formula, space group, method, result
ZrTiO₄, #1, r2SCAN meta-GGA, density of states effective mass for electrons 9.7 mₑ; conduction-band effective DOS at room temperature 7.5e+20 cm⁻³; energy separation between the two lowest conduction bands 0.04 eV; effective mass of holes 3.6 mₑ; mh* (DOS) 3.7 mₑ; effective density of states in the valence band at room temperature 1.8e+20 cm⁻³
NpO₂Br₂, #139, r2SCAN+rVV10, Np–O nearest-neighbor distance 2.03 Å; Np–Br nearest-neighbor distance 2.63 Å
BaCoAuP, #129, r2SCAN meta-GGA, incompressibility 75 GPa
Mn₅V₄O₁₂, #15, r2SCAN+U, effective density of states in the valence band at room temperature 6.1e+20 cm⁻³; VB1–VB2 splitting in the spin channel of the VBM 0.00 eV; splitting between the highest spin-up and highest spin-down valence states 0.05 eV
Ni₄Zn₅Ga, #12, r2SCAN meta-GGA, C11 197 GPa; C12 75.9 GPa; C13 103 GPa; C22 199 GPa; C23 109 GPa; C33 207 GPa
Li₃MoBr₈, #3, HSE06 hybrid DFT, calculated Eg 0.00 eV
Nd₃Mn₄Sn₄, #71, r2SCAN meta-GGA, rigidity modulus 45.8 GPa; Young modulus 113 GPa; Poisson's ratio (μ) 0.23; D_calc 7.16 g/cc; K 69.8 GPa; universal anisotropy index (5G_V/GR + KV/KR − 6) 0.28
La₂Ga₂Te, #166, r2SCAN+rVV10, real relative permittivity (n² − k²) at 633 nm 6.2; imaginary part of the dielectric function at 633 nm 22
Ti₄IrS₈, #12, r2SCAN meta-GGA, CIELAB lightness L* 66; CIELAB red-green coordinate a* 0.00; b* value 0.00; chroma C* 0.00
chalcopyrite BeSiN₂, -, r2SCAN+SOC, valence-band spin splitting 0.00 meV; CB spin splitting 0.00 meV
Rh₂PtIn₃, #164, r2SCAN meta-GGA, worst-axis ρ0λ 15.4 ×10⁻¹⁶ Ω m²
KEuMo2O8, P-1, r2SCAN meta-GGA, C45 -6.8 GPa; C46 2.0 GPa; C56 -2.4 GPa